Simulation summary

Task: estimate the PBEsol on HSE06 geometries result for a N atom occupying an O lattice site complexed with a Sc atom occupying a Hf lattice site in HfZrO4 (HZO) in Pc, no. 7 (polar o-phase, (001) planes stacked Hf/Zr/Hf/Zr, q = +3, spin state S = 1/2, O site with a first shell of 2 Hf + 1 Zr at d_avg = 2.11 Å, local symmetry ~C1).
Answer: net spin magnetization summed over all Hf sites 0.01 electrons, net spin magnetization summed over all N sites 0.50 electrons, net spin magnetization summed over all O sites 0.45 electrons, net spin magnetization summed over all Sc sites 0.02 electrons and net spin magnetization summed over all Zr sites 0.02 electrons

Q: What does PBEsol on HSE06 geometries give for Si on Hf's site next to Ti on Hf's site in monoclinic HfO2 in P21/c (charge -1, spin 1/2, about C1 symmetry)?
A: The net spin magnetization summed over all Hf sites is 0.06 electrons, the net spin magnetization summed over all O sites is 0.11 electrons, the net spin magnetization summed over all Si sites is 0.00 electrons and the net spin magnetization summed over all Ti sites is 0.83 electrons.

Q: What does HSE give for a Mn atom occupying a Hf lattice site in hafnon (hafnium silicate) (spin-3/2 center with charge 0 and roughly C_2v symmetry)?
A: The net spin magnetization summed over all Hf sites is 0.01 electrons, the net spin magnetization summed over all Mn sites is 3.14 electrons, the net spin magnetization summed over all O sites is -0.16 electrons and the net spin magnetization summed over all Si sites is 0.01 electrons.